{"compound": "alpha-copper indium diselenide", "system": "temperature: 300", "method": "Boltzmann equation in r²SCAN", "remark": "without scattering by electrons", "r2SCAN BTE lattice thermal conductivity at 300 K, averaged over x, y and z [W/(m·K)]": 7.65, "κ_lat along the lowest-conductivity axis (T = 300 K, r²SCAN) [W/(m·K)]": 7.53, "max/min LTC anisotropy at 300 K (DFT-r2SCAN + BTE)": 1.05, "observed": "thermal conductivity = 3.7 W/(m K) (chalcopyrite, 300 K)"}